- PbP2S6 (space group Fdd2): r2SCAN+rVV10 volume per atom 24.7 Å³ per atom
- YB4 (space group P4/mbm): r2SCAN, quasi-harmonic to first order r²SCAN orientation-averaged coefficient of linear thermal expansion at 300 K 5.5 10⁻⁶/K, linear thermal expansivity α averaged from 300 K to 1000 K using the r2SCAN meta-GGA 7.6 10⁻⁶/K, thermodynamic Gruneisen parameter γth at T = 300 K from the r2SCAN meta-GGA 1.25, thermal pressure coefficient αK_T at 300 K calculated with r²SCAN 2.93 MPa/K [measured: linear thermal expansion coefficient 7.68 10⁻⁶/K (ceramic, 293 to 1273 K, quasi-isotropic mean, pressed and sintered)]
- ScTaN2 (space group P63/mmc): DFT-r2SCAN volume per atom 10.7 Å³ per atom
- NiVO3 (space group P-1): r2SCANh max. atomic moment 1.64 Bohr magnetons, net magnetization 0.00 T, ferromagnetic stabilization energy relative to the lowest competing magnetic order -38 meV per magnetic atom
- AgScS2 (space group R-3m), (10-11) facet: DFT-r2SCAN γ_surf 0.51 J/m^2
- Li3Sr2InO4 (space group R3m): DFT-r2SCAN total magnetic moment per atom 0.00 μ_B/atom
- Fe4Co3Ni (space group Im-3m): DFT-r2SCAN volume per atom 11.4 Å³ per atom
- LuTiO3 (space group Pnma): r2SCAN+U max. atomic moment 0.68 Bohr magnetons, net magnetization 0.21 T, ferromagnetic stabilization energy relative to the lowest competing magnetic order 4 meV per magnetic atom
- NdNOF4 (space group P21/m): DFT-HSE06 (remark: 4f levels left out) calculated smallest direct band-gap energy Eg,dir 4.94 eV
- LaGd3O6 (space group Ia-3), temperature: 300: Boltzmann equation in PET-OMat, on a structure that the potential relaxed and DFT didn't orientationally averaged κph at T = 300 K from the BTE with MLIP force constants 6.62 W/(m·K), lattice thermal conductivity (LTC) along the highest-LTC direction, MLFF-based BTE, 300 K 6.62 W/(m·K), lowest principal lattice thermal conductivity (LTC) at 300 K from a phonon BTE calculation with a machine learning potential (MLP) 6.62 W/(m·K), anisotropy factor κ_lat(max)/κ_lat(min) at T = 300 K from the BTE with MLIP force constants 1.00, direction-averaged LTC in the isotopically pure limit at 300 K (MLP-based phonon BTE) 6.65 W/(m·K), average phonon linewidth as a percentage of frequency at 300 K from a BTE calculation with a machine learning potential (MLP) 2.36 %
- Cu2Si2As3P (space group Pmn21): DFT-r2SCAN current spin polarisation (positive for majority spin) 0.00 %, ħω_p (minimum over directions) 2.77 eV, largest principal value of the plasma frequency tensor 3.91 eV, electron mean free path–resistivity product λρ_0 21.4 10⁻¹⁶ Ω m², best-axis ρλ product 15.3 10⁻¹⁶ Ω m², (ρλ)_max (worst axis) 28.3 10⁻¹⁶ Ω m²
- rhombohedral Lu6MoO12 (space group R-3): r2SCAN, quasi-harmonic to first order r²SCAN orientation-averaged coefficient of linear thermal expansion at 300 K 8.5 10⁻⁶/K, linear thermal expansivity α averaged from 300 K to 1000 K using the r2SCAN meta-GGA 9.7 10⁻⁶/K, thermodynamic Gruneisen parameter γth at T = 300 K from the r2SCAN meta-GGA 1.60, thermal pressure coefficient αK_T at 300 K calculated with r²SCAN 4.11 MPa/K
- IrV2O6 (space group P42/mnm): DFT-r2SCAN total magnetic moment per atom 0.11 μ_B/atom
- Ta2Zn3Al14Ge (space group R-3m): DFT-r2SCAN calculated density 5.28 g cm⁻³, cohesive energy of the solid 3.74 eV per atom, DOS at EF 0.397 per eV per atom
- Sc2Hf5N8 (space group Immm): DFT-r2SCAN calculated density 10.08 g cm⁻³, decomposition energy ΔEd (compound minus competing phases) 58 meV atom⁻¹, cohesive energy of the solid 7.15 eV per atom, DOS at EF 0.13 per eV per atom
- Ti3InN (space group Pm-3m), start: r²SCAN: G₀W₀@r2SCAN τe at 2 eV (G₀W₀) 2.2 fs, G₀W₀ IMFP for 2 eV electrons 0.4 nm, G0W0 hole lifetime at 2 eV 5.0 fs, hole IMFP at 2 eV (G0W0) 0.9 nm, G₀W₀ IMFP for 5 eV electrons 0.4 nm
- BaPbLa2Ga2O8 (space group P-1): DFT-r2SCAN ΔEf -2.69 eV per atom
- Nb2Ni (space group P42/mnm): r2SCAN, quasi-harmonic to first order r²SCAN orientation-averaged coefficient of linear thermal expansion at 300 K 7.3 10⁻⁶/K, linear thermal expansivity α averaged from 300 K to 1000 K using the r2SCAN meta-GGA 7.7 10⁻⁶/K, thermodynamic Gruneisen parameter γth at T = 300 K from the r2SCAN meta-GGA 1.62, thermal pressure coefficient αK_T at 300 K calculated with r²SCAN 4.22 MPa/K
- Ca2ScInS4 (space group Cmmm), temperature: 300: Boltzmann equation in PET-MAD, on a structure that the potential relaxed and DFT didn't orientationally averaged κph at T = 300 K from the BTE with MLIP force constants 3.43 W/(m·K), lattice thermal conductivity (LTC) along the highest-LTC direction, MLFF-based BTE, 300 K 4.25 W/(m·K), lowest principal lattice thermal conductivity (LTC) at 300 K from a phonon BTE calculation with a machine learning potential (MLP) 3.00 W/(m·K), anisotropy factor κ_lat(max)/κ_lat(min) at T = 300 K from the BTE with MLIP force constants 1.42, direction-averaged LTC in the isotopically pure limit at 300 K (MLP-based phonon BTE) 3.46 W/(m·K), average phonon linewidth as a percentage of frequency at 300 K from a BTE calculation with a machine learning potential (MLP) 2.00 %
- Ca2BiTaO6 (space group P21), temperature: 300: Boltzmann equation in r2SCAN avg. lattice thermal conductivity (LTC) at 300 K with the r2SCAN meta-GGA 2.02 W/(m·K), smallest principal value of the lattice thermal conductivity tensor at 300 K from the Boltzmann transport equation with r²SCAN 1.86 W/(m·K), κph anisotropy ratio (max/min, 300 K, r2SCAN-BTE) 1.18, mean phonon Γ/ω (r2SCAN, 300 K) 3.9 %, relative coherence contribution to the lattice thermal conductivity at 300 K (BTE, r2SCAN) 25.40 %
- Li2HgSiTe4 (space group I-42m), temperature: 300: Boltzmann equation in r2SCAN+rVV10 isotropic average of the lattice thermal conductivity tensor at 300 K (Boltzmann transport, r2SCAN meta-GGA) 1.42 W/(m·K), smallest principal value of the lattice thermal conductivity tensor at 300 K from the Boltzmann transport equation with r²SCAN 1.08 W/(m·K), κph anisotropy ratio (max/min, 300 K, r2SCAN-BTE) 1.47, mean ratio of phonon line width to phonon frequency at 300 K (DFT-BTE, r2SCAN) 3.08 %, relative coherence contribution to the lattice thermal conductivity at 300 K (BTE, r2SCAN) 6.01 %
- Cs3AlBi2 (space group P21/c), temperature: 300: r2SCAN+rVV10 lattice thermal conductivity κL in the c direction at 300 K from the phonon BTE with the r2SCAN functional 0.21 W/(m·K)
- AuAlO2 (space group P42/mmc): r2SCAN+rVV10 calculated density 7.86 g cm⁻³, decomposition energy ΔEd (compound minus competing phases) 181 meV atom⁻¹, cohesive energy of the solid 5.27 eV per atom
- KNa2As (space group Fm-3m), (111) facet: r2SCAN+rVV10 (remark: may be polar) γ_surf 0.56 J/m^2